| Formula | Symmetry | Theory | CBM effective mass [m_0] |
|---|---|---|---|
| Li3BiBr6 | C2 | r²SCAN+rVV10 | 1.20 |